Simulation summary

trigonal dititanium carbide (R3̄m), NM calculation; r²SCAN; heat of formation -0.73 eV per atom
Zn₂CdMgO₄ (I4̄2m); phonons at Γ and the response to a field (r2SCAN); zero-frequency dielectric constant ε(0) given to AMSET 8.5; effective polar-mode energy Epo 66 meV
La3Sc5O12 (Ia-3d); r²SCAN; modulus of elasticity in shear 63 GPa; modulus of elasticity 163 GPa
Sr₂Na₂Si₅O₁₃ (P1̄); DD-r2SCANH with spin-orbit coupling; energy by which the lowest direct gap exceeds the band gap with the DD-r2SCANH functional 0.00 eV
Be₂MgSe₃ (Cmc2₁), temperature: 300, grain: 20; r²SCAN; lattice contribution to the thermal conductivity at 300 K, maximized over direction (Boltzmann equation, r2SCAN functional) 21.73 W/(m·K); average lattice thermal conductivity κL at 300 K without isotope scattering (Boltzmann transport equation, r2SCAN) 22.68 W/(m·K); four-phonon scattering fraction for heat-carrying modes at 300 K from the Boltzmann transport equation with r2SCAN 6.6 %; MFP below which phonons contribute 50% of κ_lat at 300 K (r²SCAN, BTE) 182.9 nm; a-axis lattice thermal conductivity at 300 K (r2SCAN, phonon BTE) 18.12 W/(m·K); b-axis lattice thermal conductivity at 300 K from the Boltzmann transport equation with r2SCAN 21.02 W/(m·K)
Ba₃Ge₂B₆O₁₆ (P1̄); HSE; calculated minimum direct energy gap 6.36 eV; calculated SOC-corrected band gap 6.24 eV
ZnCd₂CaSe₄ (I4̄); HSE; calculated E_gap 2.32 eV
CdCu₂GeSeS₃ (Cm), gap: HSE06, wavelength: 1550, height: 310; an index that was given by hand (remark: with an index that was given by hand); minimum waveguide pitch (two guides, λ = 1550 nm) 1289 nm; maximum principal index of refraction at λ = 1550 nm 2.90
InCdAsS (R3m); r²SCAN; heat of formation -0.58 eV per atom
CdCaGe (P6̄2m); r²SCAN; calculated E_gap 0.00 eV
Au₃NiLa₃ (R3̄); r2SCAN+rVV10; ρ 10.51 g/cc; energy relative to competing phases 59 meV/atom; E_coh 4.82 eV per atom; D(EF) 0.77 per eV per atom
Al₃Sc₇ (Cmmm), (100)-oriented surface; r²SCAN; surface energy γ 1.23 J/m2
indium monoselenide (InSe) (Pnnm); HSE; calculated E_gap 1.23 eV; vs lab value: InSe (phase not stated): band gap = 1.32 eV (0 K)
In₄GeS₄ (Pa3̄), temperature: 300; GGA-PBEsol; lattice thermal conductivity along the most conductive direction at 300 K from the Boltzmann transport equation with PBEsol 3.19 W/(m·K); average lattice thermal conductivity of the isotopically pure crystal at 300 K (BTE, PBEsol) 3.20 W/(m·K); relative contribution of four-phonon processes to the scattering of heat-carrying modes at 300 K, from the Boltzmann transport equation with the PBEsol functional 6.7 %; mean free path at which the normalised cumulative κph reaches 0.5 at 300 K in PBEsol BTE calculations 196.7 nm; PBEsol lattice thermal conductivity κa at T = 300 K from the Peierls–Boltzmann equation 3.19 W/(m·K); lattice thermal conductivity along the b axis at 300 K from the Boltzmann transport equation with PBEsol 3.19 W/(m·K)
Pd3Pt2 (I4/mmm), (103) surface; r²SCAN; surface energy γ 1.75 J/m2
W₂ZnCuO₈ (P1); derived from displacements and Berry phases for the dielectric response (r2SCAN); lowest IR-active phonon frequency 81 cm-1